DFT results

formula  case  functional  remark  mean absolute ⁷¹Ga quadrupolar coupling constant C_Q over all sites [MHz]  mean abs(C_Q) of ⁷¹Ga (20 sites, Ga–O CN = 4) [MHz]  mean abs(C_Q) of ⁷¹Ga (4 sites, Ga–O CN = 5) [MHz]
amorphous InGaZnO4 of low density (5.24 g/cm³)  24 Ga atoms, defect-free, quenched sample 2  DFT (r2SCAN)  such values missed their lab check; a learned potential made the glass  16.5  16.8  15.3